First-principles data

compound  space group  system  functional  remark  result
ordered Hf1.5Zr0.5Pt2AlBi  C2  -  HSE06  -  calculated bandgap energy 1.2 eV
Sn2AgLa8  C2/m  -  PET-MAD-S 1.6 (machine-learned potential)  doubtful: it relaxed to a cell whose proportions differ from the given one's by over 8%  formation enthalpy -0.4 eV per atom
Nb6Mg3O11  P-3m1  substitutional Ba impurity at the Mg site (BaMg) (6-fold site), 1 in 6  r2SCAN  -  unit-cell parameter a 6.044 Å; lattice parameter c 7.847 Å; mean dopant-site bond length (CN = 6) 2.500 Å; per-atom volume change ΔV/V_0 4.917 %
RuPt2CuAl8  P422  Ga substituting for Pt (next to 8 Al and 2 Cu), 1 in 8  HSE06  doubtful: the cells may differ in a second way, such as a distortion that only some of them made, so their differences needn't come from the stated change  mean density of states in a window of roughly ±0.4 eV centred on E_F 0.347 states/eV per atom